Simulation summary

crystal; case; functional; remark; result
amorphous In-Ga-Zn oxide (In:Ga:Zn = 1:3:6); "O atom (bonded to 1 Ga and 3 Zn; 3.05 Å from the defect) at an O vacancy holding one H (charge +1; as H on metal; the missing O was bonded to 1 In and 2 Zn; nearest metals Zn at 1.9 Å, In at 2.1 Å, Zn at 2.4 Å, Zn at 3.0 Å and Zn at 3.0 Å)"; HSE06 on r²SCAN geometries; "such values missed their lab check; a learned potential made the glass"; NQCC C_Q for ¹⁷O -0.62 MHz
low-density a-InGaZnO4 model with ρ = 5.24 g·cm⁻³; "O atom (bonded to 2 In and 1 Zn; to 2 In and 2 Zn without the defect; 1.92 Å from the defect) at interstitial H (charge +1; as a hydroxyl; nearest metals Zn at 2.6 Å, Zn at 2.6 Å, In at 2.8 Å, In at 2.9 Å and Ga at 3.2 Å)"; HSE06 on r²SCAN geometries; "such values missed their lab check; a learned potential made the glass"; NQCC C_Q for ¹⁷O 2.92 MHz
amorphous oxide of In and Zn in the atomic ratio 5:1; "O atom (bonded to 3 In and 1 Zn; 3.82 Å from the defect) at interstitial H (charge -1; as a hydroxyl; nearest metals Zn at 2.1 Å, In at 2.5 Å, In at 2.5 Å, In at 2.6 Å and In at 3.2 Å)"; HSE06 on r²SCAN geometries; "such values missed their lab check; a learned potential made the glass; it may ionize in a larger cell; metals trap two of the electrons, and in HSE06 such forms are almost never as stable as charge +1"; NQCC C_Q for ¹⁷O 3.80 MHz
amorphous oxide of In and Zn in the atomic ratio 1:3; "O atom (bonded to 1 In and 3 Zn; 3.24 Å from the defect) at an O vacancy holding one H (charge +1; as H on metal; the missing O was bonded to 2 In and 2 Zn; nearest metals Zn at 1.8 Å, Zn at 2.3 Å, In at 2.5 Å, In at 2.6 Å and Zn at 2.8 Å)"; r2SCAN; "such values missed their lab check; a learned potential made the glass"; "NQCC C_Q for ¹⁷O -1.74 MHz; electric field gradient asymmetry parameter 0.22"